Calculated properties

Na6Si2O7 (space group C2) | r2SCAN | mass per unit volume: 2.67 g/cm³ | E_compound − E_competing phases: 62 meV/atom | cohesive energy: 4.71 eV per atom
HfO(OH)Cl (space group C2/m) | HSE06 | calculated minimum direct band gap: 6.17 eV | mass per unit volume: 5.55 g/cm³
FeCrF7 (space group Imma) | r2SCAN+U | maximum altermagnetic splitting ΔE_max: 0.12 eV | mean altermagnetic band splitting: 0.023 eV | energy by which the lowest altermagnetic ordering is favored over its best non-AM competitor: 3.0 meV per magnetic atom
Ba3Er4O9 (space group R3) | r2SCAN | mass per unit volume: 7.70 g/cm³ | E_compound − E_competing phases: -1 meV/atom